crystal; symmetry; case; method; remark; principal ¹⁷⁷Hf hyperfine value (smallest in size) [MHz]; principal ¹⁷⁷Hf hyperfine value (middle in size) [MHz]; principal ¹⁷⁷Hf hyperfine value (largest in size) [MHz]
HfO2; Pca21; interstitial H next to interstitial H, charge +1, spin 1/2, about C1 symmetry, nucleus: Hf with 7 O at 2.03 to 2.27 Å, 4.65 Å from the atom with the most spin; DFT-HSE06; "hardly checked against measurements for such a metal; this charge is never the stable one; the electron may be partly the host's own; the orbital term is left out, and may be large; the isotropic part lacks core polarization"; 21.8; 22.4; 24.3